DFT results

formula	symmetry	case	functional	remark	average outward displacement of the defect's nearest neighbors [Å]	maximum change in position of a host atom [Å]
CdSn₇O₈	Pmm2	neutral O vacancy (V_O) (site 2 of 5), 32-atom cell	r²SCAN+rVV10	-	0.163	0.358
Zr2CoPt3Si4	P-4m2	neutral Zr vacancy, 40-atom cell	PBEsol	-	-0.004	0.098
Sc₃Pd₁₂Sb	P4/mmm	neutral Pd vacancy (V_Pd) (site 5 of 5), 32-atom cell	r2SCAN	-	-0.043	0.194
Cr₃HfTi₂N₆	P3m1	neutral Cr vacancy (V_Cr) (site 1 of 3), 48-atom cell	r2SCAN	-	0.103	0.124
TiAgAl2	P4/mmm	neutral Ti-on-Ag antisite, 32-atom cell	r2SCAN	-	-0.005	0.092
Nb₂Pd₉Zn	P4/mmm	neutral Pd vacancy (V_Pd) (site 2 of 4), 24-atom cell	r2SCAN	-	-0.031	0.060
ordered In₀.₄Al₀.₆P	Cm	neutral Al vacancy (V_Al) (site 2 of 3), 30-atom cell	r2SCAN	-	0.086	0.157
ScSbSe₂Te	P1	neutral Sc vacancy (V_Sc) (next to 3 Se and 3 Te), 40-atom cell	r²SCAN+D3(BJ)	-	-0.014	0.543
ScCoBN	P4/nmm	neutral N vacancy (V_N), 32-atom cell	PBEsol	-	-0.052	0.154
VCo2Ga3	P4/mmm	neutral V-on-Co antisite, 24-atom cell	r2SCAN	doubtful	0.061	0.070
CsK₂Br₃	P3̄m1	neutral Br vacancy (V_Br) (next to 3 Cs and 3 K), 24-atom cell	r2SCAN	-	0.004	0.016
FeZn₂Al₆	P6̄2m	neutral antisite Zn on the Al sublattice (Zn_Al) (13-fold site), 27-atom cell	r2SCAN	-	-0.005	0.065